formula & space group & case & theory & result \\
\hline
wurtzite ZnO & P63mc & F on O's site next to Sn on Zn's site & r2SCAN meta-GGA & relative energy of the most stable configuration found at 3.23 Å separation (q = +3, closest pair set to zero) -0.32 eV; relative energy of the most stable configuration found at 3.79 Å separation (q = +3, closest pair set to zero) -0.46 eV; relative energy of the most stable configuration found at 4.57 Å separation (q = +3, closest pair set to zero) -0.53 eV \\
cubic La2O3 & - & substitutional yttrium on the lanthanum site (Y_La), site 8a: 0 0 0 & r2SCAN with HSE06 band edges & number of unpaired electrons in the +2 charge state 0.00; number of unpaired electrons in the +1 charge state 1; number of unpaired electrons in the 0 charge state 0.00 \\
Co2(OH)3Cl & C2/m, no. 12 & (100) surface plane, Cl-terminated, with OH beneath, from the bulk band edges & r2SCAN+U & ionization potential (IP) 5.99 eV \\
Zr4GeN2 & Cmcm, no. 63 & (001) surface plane, ZrGe-terminated, with Zr beneath and, on the other side, Zr-terminated, with N beneath & r2SCAN meta-GGA & average surface formation energy 1.98 J/m2; azimuthally averaged mean surface stress (tensile > 0) 2.7 N/m \\